harmonic transition-state theory on rev-vdW-DF2 run on C2H5* dissociation into CH3* and CH2* on Rh(111) (remark: this method missed its lab check on barriers) finished: log10 of the forward rate constant in s⁻¹ at 200 °C = 3.4, log10 of the forward rate constant in s⁻¹ at 300 °C = 5.0, log10 of the forward rate constant in s⁻¹ at 400 °C = 6.2, lg(k_rev/s⁻¹) at 300 °C, site-normalised, unit coverages = 4.5
harmonic transition-state theory on RPBE//rev-vdW-DF2 run on the reaction SiHCl* → SiCl* + H* on Si-terminated hexagonal MoSi2(10-11) (remark: an earlier saddle may be higher; no saddle was found on the path) finished: log10 of the forward rate constant in s⁻¹ at 200 °C = 13.0, log10 of the forward rate constant in s⁻¹ at 300 °C = 13.1, log10 of the forward rate constant in s⁻¹ at 400 °C = 13.1, lg(k_rev/s⁻¹) at 300 °C, site-normalised, unit coverages = 8.7